KBaHgSbO6 (space group F-43m, cubic) by r²SCAN+rVV10 → current spin polarization (I_maj − I_min)/(I_maj + I_min) 0.00 %, Fermi velocity (RMS average) 2.58 10⁵ m/s, ωp,min over all directions 2.57 eV, ρλ product 23.3 10⁻¹⁶ Ω m², product of bulk resistivity and mean free path along the most favourable axis 23.3 10⁻¹⁶ Ω m², highest ρλ among the transport axes 23.3 10⁻¹⁶ Ω m²
KBaIn2Nb4O12 (space group R-3m, rhombohedral) by r²SCAN → current spin polarization (I_maj − I_min)/(I_maj + I_min) 0.00 %, ωp,min over all directions 2.90 eV, free-carrier plasma frequency along the direction where it is highest 2.90 eV, ρλ product 30.1 10⁻¹⁶ Ω m², product of bulk resistivity and mean free path along the most favourable axis 30.0 10⁻¹⁶ Ω m², highest ρλ among the transport axes 30.4 10⁻¹⁶ Ω m²
Ta2VB2 (space group P4/mbm) by r²SCAN → current spin polarization (I_maj − I_min)/(I_maj + I_min) 0.00 %, ωp,min over all directions 4.03 eV, free-carrier plasma frequency along the direction where it is highest 4.69 eV, ρλ product 15.2 10⁻¹⁶ Ω m², product of bulk resistivity and mean free path along the most favourable axis 12.9 10⁻¹⁶ Ω m², highest ρλ among the transport axes 16.6 10⁻¹⁶ Ω m²
Ge3Si3As (space group Pnma, orthorhombic) by r²SCAN → current spin polarization (I_maj − I_min)/(I_maj + I_min) 0.00 %, ωp,min over all directions 2.67 eV, free-carrier plasma frequency along the direction where it is highest 3.75 eV, ρλ product 26.6 10⁻¹⁶ Ω m², product of bulk resistivity and mean free path along the most favourable axis 23.8 10⁻¹⁶ Ω m², highest ρλ among the transport axes 31.9 10⁻¹⁶ Ω m²
AlS2 (space group P-3m1, trigonal) by r²SCAN → current spin polarization (I_maj − I_min)/(I_maj + I_min) 0.00 %, ωp,min over all directions 3.92 eV, free-carrier plasma frequency along the direction where it is highest 6.28 eV, ρλ product 11.4 10⁻¹⁶ Ω m², product of bulk resistivity and mean free path along the most favourable axis 7.3 10⁻¹⁶ Ω m², highest ρλ among the transport axes 16.0 10⁻¹⁶ Ω m²
Ba4Bi3O11 (space group Amm2) by r²SCAN → current spin polarization (I_maj − I_min)/(I_maj + I_min) 0.00 %, ωp,min over all directions 0.30 eV, free-carrier plasma frequency along the direction where it is highest 1.60 eV, ρλ product 83.1 10⁻¹⁶ Ω m², product of bulk resistivity and mean free path along the most favourable axis 56.4 10⁻¹⁶ Ω m², Fermi velocity (RMS average) 2.77 10⁵ m/s
Au3Hg (space group P63/mmc) by r²SCAN → current spin polarization (I_maj − I_min)/(I_maj + I_min) 0.00 %, ωp,min over all directions 7.36 eV, free-carrier plasma frequency along the direction where it is highest 8.87 eV, ρλ product 10.3 10⁻¹⁶ Ω m², product of bulk resistivity and mean free path along the most favourable axis 8.7 10⁻¹⁶ Ω m², highest ρλ among the transport axes 11.4 10⁻¹⁶ Ω m²
Ta2GaC MAX phase (space group P6_3/mmc, hexagonal) by r²SCAN → current spin polarization (I_maj − I_min)/(I_maj + I_min) 0.00 %, ωp,min over all directions 2.81 eV, free-carrier plasma frequency along the direction where it is highest 5.76 eV, ρλ product 13.0 10⁻¹⁶ Ω m², product of bulk resistivity and mean free path along the most favourable axis 9.9 10⁻¹⁶ Ω m², highest ρλ among the transport axes 34.1 10⁻¹⁶ Ω m²